DFT results

* ZrVF6 (space group Fm-3m): r2SCAN+U energy above hull 2 meV/atom, density 3.13 g/cm³
* (101) tetragonal Mg8Pd surface (space group I4/mmm, no. 139), terminated by a half-occupied layer of Mg2Pd, with 3 Mg beneath: r²SCAN tensile surface stress averaged over directions 1.1 N/m
* monoclinic Sb2AsS2 (space group C2/m, no. 12), O at the S position, 4i site at (0.4, 0, 0.07), under the growth conditions most favorable for the defect: r2SCAN+rVV10 with HSE06 band edges (remark: further charges may be stable) formation energy with Fermi level in mid gap 0.48 eV
* Ca4Ir0.5Pd0.5O6 (space group R-3c, no. 167), randomly mixed alloy: r²SCAN mixing energy 0.6 meV/atom, interaction parameter 0.028 eV per shared site, net spin moment 0.05 μB/atom, density 4.83 g/cm³, volume above Vegard's law 0.0 %
* (001) tetragonal KCu4S3 surface (space group P4/mmm, no. 123), terminated by a half-occupied layer of K, with S beneath: r²SCAN work function 1.69 eV
* cubic ZrAuIn (space group F-43m, no. 216), H interstitial: r2SCAN with HSE06 band edges transition level above valence band (+1/0) 0.67 eV, transition level below conduction band (+1/0) 0.01 eV
* orthorhombic perovskite PrInO3, N at the O position, crystallographic site 8d, x/a = 0.2, y/b = 0.56, z/c = 0.69: r2SCAN with HSE06 band edges (remark: further charges may be stable) emission width at 300 K (electron capture at charge 0) 0.59 eV
* tetragonal HgP2 (space group P43212, no. 96), P vacancy defect, 8b site (0.02, 0.02, 0.63): DD-RSH-CAM (remark: further charges may be stable) transition level above valence band (+1/0) 0.41 eV, transition level below conduction band (+1/0) 1.37 eV, transition level above valence band (0/-1) 0.75 eV, transition level below conduction band (0/-1) 1.03 eV